DFT results

Li₅Ag₄Sb₃ in I4̄m2, tetragonal, (102) face; r2SCAN; surface energy: 0.5 J/m2
Cd₂InAsS₂ in Cmc2₁, orthorhombic, (100) face; r2SCAN+rVV10; surface energy: 0.5 J/m2